Ca1 Ga1 Ir1 Sn1 (Cmc2_1, #36)
functional: MS-PBEl
mean density of states in a window of roughly ±0.4 eV centred on E_F: 0.433 states/eV per atom

hcp elemental ruthenium (P6_3/mmc, #194)
functional: DFT-LDA
mean density of states in a window of roughly ±0.4 eV centred on E_F: 0.803 states/eV per atom

Fe5 Ga1 Ir2 Ni4 (P1, #1)
functional: r²SCAN
mean density of states in a window of roughly ±0.4 eV centred on E_F: 0.554 states/eV per atom
spin polarization ratio near the Fermi energy: -44.72 %
largest atomic spin magnetic moment: 3.171 Bohr magnetons

Au3 Ca2 Ga4 Pd1 (C222, #21), silver replacing gold (4-fold site), substituted fraction x = 1/9
functional: GGA-PBEsol
mean density of states in a window of roughly ±0.4 eV centred on E_F: 0.421 states/eV per atom

hexagonal pentatitanium trisilicide
functional: LDA (VWN)
mean density of states in a window of roughly ±0.4 eV centred on E_F: 0.727 states/eV per atom

Ir5 La8 Ni1 (I-4, #82), neutral iridium monovacancy (site 1 of 2), 28-atom supercell
functional: HSE
mean density of states in a window of roughly ±0.4 eV centred on E_F: 0.468 states/eV per atom

Cr4 Sc1 W1 (F-43m, #216), neutral chromium antisite on the scandium site, 24-atom supercell
functional: r2SCAN+rVV10
mean density of states in a window of roughly ±0.4 eV centred on E_F: 0.724 states/eV per atom
spin polarization ratio near the Fermi energy: 18.29 %
net spin magnetization integrated over the cell: 3.667 Bohr magnetons
largest atomic spin magnetic moment: 2.967 Bohr magnetons

Se8 Sn2 Ta1 Zr1 (P2/m, #10)
functional: rVV10
mean density of states in a window of roughly ±0.4 eV centred on E_F: 0.346 states/eV per atom
arithmetic mean of the Voigt and Reuss shear moduli: 16.48 GPa
Hill Young's modulus E_H: 42.51 GPa
polycrystalline Poisson's ratio ν (Hill average): 0.290

Ga1 Ge1 Y1 (P3m1, #156)
functional: r²SCAN
mean density of states in a window of roughly ±0.4 eV centred on E_F: 0.174 states/eV per atom

Ag1 Au2 Sr5 (Fmmm, #69), nickel replacing gold, substituted fraction x = 1/8
functional: HSE
mean density of states in a window of roughly ±0.4 eV centred on E_F: 0.543 states/eV per atom

As1 C1 Sc3 (Cmcm, #63), neutral arsenic monovacancy, 30-atom supercell
functional: r²SCAN
mean density of states in a window of roughly ±0.4 eV centred on E_F: 0.737 states/eV per atom

Au2 Ba1 Ca2 (Cmc2_1, #36), rubidium replacing barium, substituted fraction x = 1/6
functional: GAM
mean density of states in a window of roughly ±0.4 eV centred on E_F: 0.683 states/eV per atom